CrCo2GaC (P4/mmm) by SevenNet-0 (machine-learned potential) → V/N 11 A^3/atom